DFT results

Calculations on the reaction O-TaCl4* + NH3 → O-TaCl3(NH2)* + HCl (co-reactant's ligand exchange; following O-H* + TaCl5 → O-TaCl4* + HCl; the grafted Ta is bonded to one O and one OH of the surface) on α-cristobalite SiO2(101) surface with a single-silanol density of 4.9 nm⁻² (surface supercell of 1.63 nm²) with r2SCAN+rVV10 yield a Bader charge on the reacting O atom in the transition state of -1.38 e, a Bader charge on the reacting Ta atom in the transition state of 2.75 e, a Bader charge on the reacting Cl atom in the transition state of -0.57 e and a Bader charge on the reacting N atom in the transition state of -1.25 e.